crystal; space group; case; method; remark; result
MgSn₃O₄; Amm2; -; DFT-PBEsol; doubtful: the cells may differ in a second way, such as a distortion that only some of them made, so their differences needn't come from the stated change; formation energy per atom -1.61 eV per atom
SnSi₆Ge₇; R3; ε_biax = +1.6% in the (0001) plane, all other strains zero; GFN1-xTB (tight binding); -; calculated Eg 0.40 eV